Simulation summary

Q: What does PET-OMat-S (machine-learned potential) give for the Al2Co3Mo(101) surface in P4/mmm (slab thickness = 10.5 Å)?
A: The specific surface energy is 2.61 J/m2.

Task: estimate the HSE result for a (110) film of V2MoPd (about 11 Å thick).
Answer: work function 4.41 eV

Task: estimate the mBEEF result for Sc2SbS in R3m.
Answer: average DOS within approximately ±0.2 eV of the Fermi level 0.591 states/eV per atom and mean Fermi velocity ⟨v_F⟩ 3.369 10⁵ m/s

Task: estimate the MACE-MPA-0 (machine-learned potential) result for a neutral vacancy on the aluminum sublattice (VAl) in AlY4Se2 in P2_1/m (28-atom cell, chemical potentials of the pure elements).
Answer: formation energy E_f 1.58 eV

Task: estimate the HSE03 result for the (100) surface of HgZn4Te5 in Imm2 (4.3 Å film) (remark: doubtful: it includes the strain energy of another functional's geometry).
Answer: specific surface energy 0.18 J/m2

Q: What does HISS give for substitutional aluminum on the gallium site (AlGa) in GaScCa in P4/nmm (1 out of 8) (remark: doubtful: the average over energy may be far from the value at the Fermi level itself, and can even change the other way)?
A: The average DOS within approximately ±0.4 eV of the Fermi level is 0.349 states/eV per atom.

Task: estimate the r²SCAN result for Ga3Ti7Hf3Sb3 in P-62m.
Answer: average DOS within approximately ±0.4 eV of the Fermi level 0.685 states/eV per atom

Q: What does r²SCAN give for substitutional cadmium on the silicon site (CdSi) in spinel magnesium orthosilicate (25% Cd doping)?
A: The M_tot per cell is 2 μB and the maximum site-projected spin moment is 0.425 μB.

Task: estimate the DFT-LDA result for substitutional aluminum on the cadmium site (AlCd) in cubic perovskite cesium cadmium fluoride (1 out of 7) (remark: doubtful: it includes the strain energy of another functional's geometry).
Answer: ΔE_sub -3.61 eV

Task: estimate the r²SCAN result for a neutral vacancy on the platinum sublattice (VPt) in Ni3PtCoFe3 in Fmmm (32 atoms/cell).
Answer: average DOS within approximately ±0.4 eV of the Fermi level 0.642 states/eV per atom, degree of spin polarisation around E_F -58.56 %, M_tot per cell 53.31 μB and maximum site-projected spin moment 3.203 μB

Task: estimate the GGA-PBEsol result for the Al4CuNi(10-10) surface in P-3m1 (slab thickness = 7.3 Å).
Answer: specific surface energy 1.23 J/m2

Task: estimate the GGA-PBEsol result for the (110) surface of Y3Au2Ga in P4/mmm (10.0 Å film).
Answer: specific surface energy 1.13 J/m2